DFT results

LuU2N3 in I4/mmm, #139; r2SCAN meta-GGA; formation energy: -1.68 eV per atom
LiCeO2 in P2_1/c, #14; r2SCAN+U; formation energy: -3.12 eV per atom